{"compound": "zinc-blende GaP", "system": "complex of a vacant Ga site and an O atom occupying a P lattice site (VGa–OP), charge 0, spin 1, about C3v symmetry, nucleus: Ga with 4 P at 2.36 to 2.37 Å, 4.6 Å from the atom with the most spin, mean of 6 alike", "method": "HSE06", "Voronoi spin population of the atom [electrons]": -0.001, "s-orbital spin population in the atom's PAW sphere [electrons]": -0.001, "Np↑ − Np↓ in the atom's PAW sphere [electrons]": -0.002, "d-orbital spin population in the atom's PAW sphere [electrons]": 0.001}
{"compound": "Ru2Al3", "space_group": "I4/mmm", "system": "Os on Al's site, the lowest of the inequivalent sites, rich limits set by the pure elements or spontaneous vacancies, ignoring other compounds", "method": "optB86b-vdW on r2SCAN geometries", "remark": "not checked against measurements", "heat of solution of bulk osmium at the Ru-rich limit [eV]": 1.47, "heat of solution of bulk osmium at the Al-rich limit [eV]": 2.58}